1. Pd4BiP (Cm): AM05 (remark: doubtful: it includes the strain energy of another functional's geometry) formation energy per atom -0.31 eV per atom
2. Ba4Ca5Se3Te6 (C2): DFT (r2SCAN) formation energy per atom -2.06 eV per atom